Calculated properties

Compound & Symmetry & System & Theory & r_min(Cl–Ga), charge state q = +1 [Å] & r_min(Cl–Ga), charge state q = -1 [Å] \\
\hline
zinc-blende GaAs & F-43m & interstitial Cl & hybrid DFT (HSE06) & 2.25 & 2.45 \\